DFT results

Pr3GaSi3 (Imm2), (001) surface | r²SCAN | specific surface energy 0.8 J m-2